First-principles data

r2SCAN meta-GGA run on PbCd2ZnSe4 in P1, Cm order with 54% unlike pairs finished: configurational energy relative to the ordered Cm structure containing 46% unlike pairs = -9.633 meV per atom